Simulation summary

According to PBEsol, a PtMnF₆(101̄0) slab in R3̄, #148 (film 6.0 angstroms in thickness) (remark: not the ground state) has a work function Φ of 7.6 eV. At the PBEsol level, an AgNiLaSi₂(100) slab in P4/nmm, #129 (film 8.3 angstroms in thickness) shows a work function Φ of 4.0 eV. According to GAM, the (010) surface of Co2Pt2Cu in Imm2 (7.2 Å film) has a work function Φ of 4.7 eV. At the PBEsol level, an Y₄SiGeS₂(100) slab in I4̄m2, #119 (film 11.3 angstroms in thickness) shows a work function Φ of 3.8 eV. According to optB88-vdW, the (010) surface of NbCuSn in Pnma (5.8 Å film) has a work function Φ of 4.5 eV. According to SOGGA, the (110) surface of Sc5NiAg4 in P4/mmm (9.3 Å film) has a work function Φ of 3.5 eV. At the r2SCAN level, a Pt₂ScLaGe₂(101̄0) slab in P3̄m1, #164 (film 11.3 angstroms in thickness) shows a work function Φ of 4.7 eV. At the PBEsol level, an AgAu₂Nb(112̄0) slab in R3m, #160 (film 7.3 angstroms in thickness) shows a work function Φ of 4.5 eV. At the HISS level, the (100) surface of Sr2Cu3O5 in Cmmm (3.9 Å film) shows a work function Φ of 4.5 eV. According to HSE06, a MoZr₅(110) slab in P4/mmm, #123 (film 4.7 angstroms in thickness) has a work function Φ of 4.0 eV. At the GAM level, a GaCu₄Pd₇(101̄0) slab in P3̄m1, #164 (film 11.0 angstroms in thickness) shows a work function Φ of 4.5 eV. At the HISS level, an Ir₅W₄Mg(110) slab in P4/mmm, #123 (film 3.9 angstroms in thickness) shows a work function Φ of 4.7 eV. At the vdW-DF-cx level, a (101) film of Sc3PdGa2 (about 9 Å thick ({310} on the underlying cubic axes)) shows a work function Φ of 3.1 eV. At the HSE06+D3(BJ) level, a 2D slab of V₂PdTe₆ in C2/m, #12 (2 layers thick) shows a work function Φ of 5.0 eV. According to optPBE-vdW, a film, in (100) orientation, of BiAu₂Pd₂ (approximately 14 Å thick, indexed in the ordered unit cell, with Cu on the outermost Au sites) has a work function Φ of 4.7 eV. At the r2SCAN level, the (100) surface of CuCN2 in Cmcm (7.4 Å film) shows a work function Φ of 5.6 eV. At the HSE12s level, the (110) surface of Y3ZnGa2 in P4/mmm (5.0 Å film) shows a work function Φ of 3.2 eV. At the r2SCAN+SOC level, a SnAuPdSb(112̄0) slab in P3m1, #156 (film 6.3 angstroms in thickness) shows a work function Φ of 4.6 eV. According to r2SCAN, a SnCuZr(112̄0) slab in P6₃mc, #186 (film 6.6 angstroms in thickness) has a work function Φ of 4.3 eV. According to HSE06+D3(BJ), a 2D slab of Pt₂Se₃Te in P2₁/m, #11 (3 layers thick) (remark: doubtful: this k-mesh is coarse for a metal) has a work function Φ of 5.0 eV. At the r2SCAN level, an O3-MoLiO₂(101̄0) slab (film 8.0 angstroms in thickness) shows a work function Φ of 3.4 eV. According to BEEF-vdW, the (10-10) surface of Ca6PdBi2 in P-62m (14.5 Å film) has a work function Φ of 3.1 eV. According to r2SCAN, the (101) surface of Au2SiTe4 in I-42m (15.6 Å film) has a work function Φ of 5.1 eV. At the mBEEF level, an Al₅NiPtBa(100) slab in Imm2, #44 (film 8.2 angstroms in thickness) shows a work function Φ of 3.9 eV.